DFT results

We ran HSE on near-interface oxygen vacancy in a-La$_{2}$O$_{3}$/a-SiO$_{2}$ (4-coordinated site (all La) in amorphous La$_{2}$O$_{3}$, 2.2 Å away from interface 2) (remark: one site in one model; this method missed its lab check) and found that its A$_{iso}$(139La) of the atom with the highest spin population, q = +1 is 335.8 MHz.